Task: estimate the r2SCAN result for Ta6FeGa2 (P-62m).
Answer: states at Fermi level with spin-orbit coupling 0.46 per eV per atom

Task: estimate the r2SCAN+U result for orthorhombic K2Co2(SO4)3.
Answer: electron density of states mass 18 m_e, effective density of conduction states at 300 K 2e+21 per cm³, distance to the next conduction band of its spin 0.00 eV, hole mass 47 m_e, hole density of states mass 14 m_e and effective density of valence states at 300 K 1.3e+21 per cm³